compound, space group, case, method, WF [eV]
PtMo4Ta5, P4/mmm, "(110) surface plane, 4.6 Å film", r²SCAN+SOC, 4.58